Simulation summary

Compound & Symmetry & System & Theory & Calculated gap between filled and empty levels [eV] \\
\hline
SnZrHf2Se8 & P2/m, monoclinic & Sb(Se) defect (site 3 of 4), 1 of 16 replaced & MS0 & 0.000 \\